Simulation summary

We ran r²SCAN on the barium aluminum germanide BaAl2Ge (C2/m) (non-spin-polarized) and found that its energy of formation is -0.4 eV/atom. We ran r²SCAN on the palladium ruthenium oxide PdRu2O4 (P1) and found that its energy of formation is -0.7 eV/atom. We ran r2SCAN+rVV10 on the potassium manganese telluride K2MnTe2 (Ibam) and found that its energy of formation is -1.1 eV/atom. When the niobium nickel arsenide NbNiAs2 (P6_3/mmc) (non-spin-polarized) is calculated with r2SCAN+rVV10, the energy of formation is -0.6 eV/atom.